Computed values

1. monoclinic HfO2 (P21/c), Tc on Hf's site, charge -1, spin 1, about C1 symmetry, nucleus: O with 3 Hf at 2.08 to 2.13 Å, 2.66 Å from the atom with the most spin: DD-PBE0 on HSE06 geometries isotropic hyperfine interaction with the oxygen-17 nucleus -14.4 MHz, ¹⁷O dipolar hyperfine coupling T (A∥ = a<sub>iso</sub> + 2T) -3.01 MHz, oxygen-17 quadrupole coupling constant (QCC) 1.57 MHz, spin density integrated over the atom's Voronoi cell 0.045 electrons